Computed values

## Zn4S2SeTe (Cm, no. 8)
Stillinger-Weber (force field) results
softest optical mode frequency at q = 0 (negative if unstable): 80.30 1/cm

## MgHgZnTe3 (P3m1, no. 156)
r2SCAN meta-GGA results
softest optical mode frequency at q = 0 (negative if unstable): 25.25 1/cm

## CdHgPCl (R3m, no. 160)
PET-MAD-S 1.6+D3(BJ) (machine-learned potential) results
softest optical mode frequency at q = 0 (negative if unstable): 33.22 1/cm

## CoCu (P2/m, no. 10)
MEAM (force field) results
softest optical mode frequency at q = 0 (negative if unstable): 91.98 1/cm

## FeTi2S2Se2 (C2/m, no. 12)
PET-OMat-S (machine-learned potential) results
softest optical mode frequency at q = 0 (negative if unstable): 113.9 1/cm

## CsTlClBr (P4mm, no. 99)
PET-OMAD-S (machine-learned potential) results
softest optical mode frequency at q = 0 (negative if unstable): 21.47 1/cm

## HfTaSi (Fmmm)
SevenNet-l3i5 (machine-learned potential) results
softest optical mode frequency at q = 0 (negative if unstable): 84.97 1/cm

## Mn2PtNi (Pmmm, no. 47)
DFT-LDA results
remark: doubtful
softest optical mode frequency at q = 0 (negative if unstable): 122.4 1/cm

## HfTiNbN3 (I4mm, no. 107)
PET-OMat-S (machine-learned potential) results
softest optical mode frequency at q = 0 (negative if unstable): 121.9 1/cm

## AgCuIn4 (I422, no. 97)
PET-OMAD-S (machine-learned potential) results
softest optical mode frequency at q = 0 (negative if unstable): 59.33 1/cm

## YBiI6 (R3, no. 146)
DFT-LDA results
softest optical mode frequency at q = 0 (negative if unstable): 36.48 1/cm

## Au4N3F3 (C2, no. 5)
PET-MAD-S 1.6 (machine-learned potential) results
softest optical mode frequency at q = 0 (negative if unstable): -133.2 1/cm

## Ni2Au (C2/m)
EAM (force field) results
softest optical mode frequency at q = 0 (negative if unstable): 54.05 1/cm

## Sb4Se3Te3 (C2/m)
DFT (PBE) results
softest optical mode frequency at q = 0 (negative if unstable): 27.23 1/cm

## Sn2GeSeTe2 (P3m1, no. 156)
PET-MAD-S 1.6 (machine-learned potential) results
softest optical mode frequency at q = 0 (negative if unstable): 43.83 1/cm

## zinc germanium nitride (ZnGeN2) (R3m, no. 160)
SevenNet-0 (machine-learned potential) results
softest optical mode frequency at q = 0 (negative if unstable): 128.2 1/cm